DFT results

According to r2SCAN-D4//ωB97X-D3(BJ), the gas-phase dissociation SiH2(OMe) → SiH2 + OCH3 (remark: not checked against measurements) has a ΔE_diss(0 K) of 3.83 eV.

At the CCSD(T)//ωB97X-D3(BJ) level, the gas-phase dissociation imidazole → C3H3N2 (SMILES C1=CN=C[N]1) + H (remark: not checked against measurements) shows a ΔE_diss(0 K) of 4.07 eV.

At the r2SCAN-D4//ωB97X-D3(BJ) level, the gas-phase dissociation NiMe → Ni + CH3 (remark: not checked against measurements; the double hybrid and the other functionals disagree; an electronic state is unsure) shows a ΔE_diss(0 K) of 2.41 eV.

According to ωB97M-V//ωB97X-D3(BJ), the InCl + H channel of gas-phase InHCl dissociation (remark: not checked against measurements) has a ΔE_diss(0 K) of 0.81 eV.

According to r2SCAN-D4//ωB97X-D3(BJ), the OsF3 + O channel of gas-phase OsOF3 dissociation (remark: not checked against measurements) has a ΔE_diss(0 K) of 5.78 eV.

At the ωB97M-V//ωB97X-D3(BJ) level, the gas-phase dissociation WCl5(SMe) → WCl5 + SMe (remark: not checked against measurements; far from the other functionals) shows a ΔE_diss(0 K) of 1.14 eV.

At the CCSD(T)//ωB97X-D3(BJ) level, the gas-phase dissociation CF2=CFCH=CH2 → CH2CHCCF2 + F (parent molecule: 1,1,2-trifluoro-1,3-butadiene) (remark: not checked against measurements) shows a ΔE_diss(0 K) of 4.86 eV.

At the r2SCAN-D4//ωB97X-D3(BJ) level, the gas-phase dissociation Bi(OtBu)3 → Bi(OtBu)2 + OtBu (remark: not checked against measurements) shows a ΔE_diss(0 K) of 2.70 eV.

According to r2SCAN-D4//ωB97X-D3(BJ), the gas-phase dissociation AlMe2(NHMe) → AlMe(NHMe) + CH3 (remark: not checked against measurements) has a ΔE_diss(0 K) of 3.28 eV.

According to PBE0-D3(BJ)//ωB97X-D3(BJ), the reaction Ga(O2CH)(g) → Ga(g) + O2CH(g) (remark: not checked against measurements) has a ΔE_diss(0 K) of 4.61 eV.

According to ωB97M-V//ωB97X-D3(BJ), the gas-phase dissociation YOBr → YO + Br (remark: not checked against measurements) has a ΔE_diss(0 K) of 4.12 eV.

According to ωB97M-V//ωB97X-D3(BJ), the gas-phase dissociation GaH2(OMe) → GaH(OMe) + H (remark: not checked against measurements) has a ΔE_diss(0 K) of 3.36 eV.

According to B2GP-PLYP-D3(BJ)//ωB97X-D3(BJ), the gas-phase dissociation Rh(NH2)3 → Rh(NH2)2 + NH2 (remark: not checked against measurements) has a ΔE_diss(0 K) of 3.05 eV.

According to CCSD(T)//ωB97X-D3(BJ), the SiI2 + O channel of gas-phase SiOI2 dissociation (remark: not checked against measurements) has a ΔE_diss(0 K) of 5.50 eV.

At the CCSD(T)//ωB97X-D3(BJ) level, the gas-phase dissociation InMe2F → InMe2 + F (remark: not checked against measurements) shows a ΔE_diss(0 K) of 5.26 eV.

At the ωB97M-V//ωB97X-D3(BJ) level, the gas-phase dissociation HfCl3(OAc) → HfCl3 + OAc (remark: not checked against measurements) shows a ΔE_diss(0 K) of 5.77 eV.